{"compound": "rhombohedral Cd2Se2Te3Zn3", "space_group": "R3m", "system": "(11-20) face, 4.4 Å thick", "method": "DFT-PBE", "specific surface energy [J m-2]": 0.16}
{"compound": "InTe", "space_group": "Fm-3m", "system": "(110) surface, 11.1 Å film", "method": "DFT-PBE", "specific surface energy [J m-2]": 0.31}
{"compound": "orthorhombic CCo2", "space_group": "Pnnm", "system": "(001) face, 7.1 Å thick", "method": "RPBE", "remark": "doubtful: it includes the strain energy of another functional's geometry", "specific surface energy [J m-2]": 3.09}
{"compound": "rhombohedral Ca2ClF3", "space_group": "R3m", "system": "(11-20) face, 5.9 Å thick", "method": "WC", "remark": "doubtful: it includes the strain energy of another functional's geometry", "specific surface energy [J m-2]": 0.64}
{"compound": "Hf2CN", "space_group": "P4/mmm", "system": "(110) surface, 9.1 Å film", "method": "LDA (VWN)", "remark": "doubtful: it includes the strain energy of another functional's geometry", "specific surface energy [J m-2]": 1.92}
{"compound": "PdTeSe", "space_group": "P3m1", "system": "(11-20) surface, 9.7 Å film", "method": "PET-MAD-S 1.6 (machine-learned potential)", "specific surface energy [J m-2]": 0.65}
{"compound": "CsCl-type CsI", "system": "(110) face, 16.5 Å thick", "method": "PBE+D3(BJ)", "remark": "doubtful: it includes the strain energy of another functional's geometry", "specific surface energy [J m-2]": 0.20}
{"compound": "monoclinic AgP2", "space_group": "P2_1/c", "system": "(001) face, 14.5 Å thick", "method": "DFT-PBE", "specific surface energy [J m-2]": 0.90}
{"compound": "tetragonal CNa", "space_group": "I4_1/acd", "system": "(110) face, 11.9 Å thick", "method": "PET-OMAD-S (machine-learned potential)", "specific surface energy [J m-2]": 0.45}
{"compound": "trigonal CGeSi2", "space_group": "P3m1", "system": "(11-20) face, 3.5 Å thick", "method": "PET-MAD-S 1.6 (machine-learned potential)", "specific surface energy [J m-2]": 0.45}
{"compound": "tetragonal FePdV2", "space_group": "P4/mmm", "system": "(110) face, 7.6 Å thick", "method": "PET-OMat-S (machine-learned potential)", "specific surface energy [J m-2]": 2.27}
{"compound": "trigonal Co2GeNiSi", "space_group": "P3m1", "system": "(11-20) face, 5.7 Å thick", "method": "PET-OMat-S (machine-learned potential)", "specific surface energy [J m-2]": 1.68}
{"compound": "CdHgSSe", "space_group": "P3m1", "system": "(11-20) surface, 4.3 Å film", "method": "r2SCAN+SOC", "remark": "doubtful: it includes the strain energy of another functional's geometry", "specific surface energy [J m-2]": 0.23}
{"compound": "A-type Y2O3", "space_group": "P-3m1", "system": "(0001) surface, 11.6 Å film", "method": "BLYP", "specific surface energy [J m-2]": 0.64, "experimental value": "Y2O3 (cubic, Ia-3): mean surface energy 1.66 J/m² (surface enthalpy)"}
{"compound": "chalcopyrite AgGaS2", "space_group": "I-42d", "system": "(110) face, 4.0 Å thick", "method": "DFT-PBE", "remark": "doubtful: it includes the strain energy of another functional's geometry", "specific surface energy [J m-2]": 0.24}
{"compound": "beta-MoSi2", "space_group": "P6222", "system": "(0001) surface, 11.0 Å film", "method": "DFT-PBE", "specific surface energy [J m-2]": 2.01}
{"compound": "orthorhombic Nb2O5", "space_group": "Pmmn", "system": "(010) face, 6.4 Å thick", "method": "PW91", "remark": "doubtful: it includes the strain energy of another functional's geometry", "specific surface energy [J m-2]": 0.64}
{"compound": "hcp Y", "space_group": "P6_3/mmc", "system": "(10-10) face, 9.3 Å thick", "method": "rVV10", "remark": "doubtful: it includes the strain energy of another functional's geometry", "specific surface energy [J m-2]": 1.10}
{"compound": "orthorhombic Cl2Zn", "space_group": "Pna2_1", "system": "(100) face, 12.8 Å thick", "method": "DFT (LDA)", "remark": "doubtful: it includes the strain energy of another functional's geometry", "specific surface energy [J m-2]": 0.39}
{"compound": "rhombohedral B2NP", "space_group": "R3m", "system": "(11-20) face, 4.4 Å thick", "method": "revPBE", "remark": "doubtful: it includes the strain energy of another functional's geometry", "specific surface energy [J m-2]": 0.82}
{"compound": "Al2PSb", "space_group": "P3m1", "system": "(11-20) surface, 8.2 Å film", "method": "DFT-PBEsol", "specific surface energy [J m-2]": 0.54}
{"compound": "rhombohedral GaInS3", "space_group": "R32", "system": "(10-10) face, 3.7 Å thick", "method": "vdW-DF-cx", "remark": "doubtful: it includes the strain energy of another functional's geometry", "specific surface energy [J m-2]": 0.25}
{"compound": "cubic ordered Mg0.75Cd0.25", "space_group": "Pm-3m", "system": "(111) face, 7.5 Å thick", "method": "DFT-r2SCAN", "remark": "doubtful: it includes the strain energy of another functional's geometry", "specific surface energy [J m-2]": 0.57}
{"compound": "tetragonal AlGaN3Sc", "space_group": "I4mm", "system": "(110) face, 6.5 Å thick", "method": "DFT-PBE", "remark": "doubtful: it includes the strain energy of another functional's geometry", "specific surface energy [J m-2]": 0.81}
{"compound": "orthorhombic GeO4Ti", "space_group": "Cmmm", "system": "(010) face, 12.9 Å thick", "method": "WC", "remark": "doubtful: it includes the strain energy of another functional's geometry", "specific surface energy [J m-2]": 0.93}
{"compound": "hexagonal NW", "space_group": "P6_3mc", "system": "(10-10) face, 7.5 Å thick", "method": "DFT-PBE", "remark": "doubtful: it includes the strain energy of another functional's geometry", "specific surface energy [J m-2]": 1.34}
{"compound": "diaspore (AlHO2)", "system": "(010) face, 7.1 Å thick", "method": "DFT-PBE", "remark": "doubtful: it includes the strain energy of another functional's geometry", "specific surface energy [J m-2]": 1.61, "experimental value": "AlHO2 (boehmite, Cmcm): mean surface energy 0.5 J/m²"}
{"compound": "V", "space_group": "Im-3m", "system": "(311) surface, 5.9 Å film", "method": "PET-OMat-S (machine-learned potential)", "specific surface energy [J m-2]": 2.63, "experimental value": "V (bcc, Im-3m): mean surface energy 2.5 J/m²"}
{"compound": "rhombohedral AlILiP", "space_group": "R3m", "system": "(11-20) face, 4.2 Å thick", "method": "vdW-DF-cx", "remark": "doubtful: it includes the strain energy of another functional's geometry", "specific surface energy [J m-2]": -0.25}
{"compound": "trigonal CN2Ti3", "space_group": "P-3m1", "system": "(10-10) face, 5.2 Å thick", "method": "DFT-PBE", "specific surface energy [J m-2]": 2.97}
{"compound": "orthorhombic HfNZr", "space_group": "Pmn2_1", "system": "(100) face, 6.6 Å thick", "method": "DFT-PBE", "specific surface energy [J m-2]": 2.24}
{"compound": "trigonal Te", "system": "(0001) face, 9.9 Å thick", "method": "DFT-PBEsol", "remark": "doubtful: it includes the strain energy of another functional's geometry", "specific surface energy [J m-2]": 0.35}